Compound & Symmetry & Theory & Remark & LO phonon at Γ [cm⁻¹] & experiment \\
\hline
Ruddlesden-Popper Sr2TiO4 & I4/mmm & revPBE+D3 & the highest of several in any direction & 721 & - \\
monoclinic Ga2S3 & Cc, No. 9 & r2SCAN0 & the highest of several in any direction & 450 & Ga2S3 (γ, F-43m): zone-centre LO phonon = 10.8 THz, or 360 cm⁻¹ (298 K, infrared reflectivity) \\
WOCl4 & I4 & r2SCAN0 & the highest of several in any direction & 987 & - \\
m-LaVO4 & - & PBE+U & the highest of several in any direction & 904 & - \\
spinel Co3O4 & - & revPBE+D3 & D3 may have made this false; the highest of several & 609 & - \\
CuFeS2 & I-42d & r²SCAN & the highest of several in any direction; with PBEsol+U's ε∞ & 383 & - \\
Ba3V2O8 & R-3m & BLYP & the highest of several in any direction & 888 & - \\
rock-salt TiN & Fm-3m & AM05 & the same as its TO mode, since it is a metal in this method & 537 & - \\
ZrS3 & P21/m & PBE0 & the highest of several in any direction & 562 & - \\
stibnite Sb2S3 & Pnma & BLYP & it relaxed far from the starting structure; the highest of several in any direction & 329 & - \\
KLuW2O8 & C2/c & PBE0 & the highest of several in any direction & 968 & - \\
zircon LuVO4 & - & r²SCAN & the highest of several in any direction & 975 & - \\
CdI2-type ZrSe2 & - & GGA-PBE & the highest of several in any direction & 249 & - \\
rock-salt EuS & - & RPBE & the same as its TO mode, since it is a metal in this method & 175 & zone-centre LO phonon = 266.5 cm⁻¹ (cubic, IR measurement) \\
HoPO4 & I41/amd, No. 141 & GGA-PBEsol & the highest of several in any direction & 1164 & - \\
tetragonal YPO4 & - & revPBE+D3 & the highest of several in any direction & 1152 & - \\
Cs2HfF6 & P-3m1, No. 164 & GGA-PBEsol & the highest of several in any direction & 523 & - \\
antimonselite (Sb2Se3) & - & r2SCAN+D3 & the highest of several in any direction & 232 & - \\
delafossite CuCrO2 & - & r2SCAN+U, with HSE06's ε∞ & the highest of several in any direction & 776 & - \\
CaWO4 & I41/a & LDA & the highest of several in any direction & 899 & - \\
Li3NiCoMnO6 & C2, No. 5 & r2SCAN+rVV10 & the highest of several in any direction; with HSE06's ε∞ & 710 & - \\
cubic spinel CdCr2O4 & - & PBEsol+U, on the crystal relaxed again in that & the highest of several & 660 & - \\
layered LiCoO2 & R-3m & r2SCAN+D3 & the highest of several in any direction & 695 & - \\
chalcopyrite AgGaS2 & - & BLYP & the highest of several in any direction & 340 & - \\
rock-salt AgF & - & r2SCAN-L & the same as its TO mode, since it is a metal in this method & 184 & zone-centre LO phonon = 9.6 THz (NaCl structure) \\
ZnAl2O4 spinel & - & B3LYP & the highest of several & 824 & - \\
TiS3 & P21/m, No. 11 & BLYP & it relaxed far from the starting structure; the highest of several in any direction & 530 & - \\
magnetoplumbite-type SrFe12O19 & - & r²SCAN & the highest of several in any direction; with HSE06's ε∞ & 733 & - \\
rock-salt NbC & Fm-3m & BLYP & the same as its TO mode, since it is a metal in this method & 473 & - \\
delafossite LaCuO2 & R-3m, No. 166 & GGA-PBE & the highest of several in any direction & 666 & - \\
cubic KCoF3 & - & AM05 & the highest polar mode's; the same as its TO mode, since it is a metal in this method & 409 & - \\
monoclinic GaTe & C2/m, No. 12 & r²SCAN & the highest of several in any direction & 274 & - \\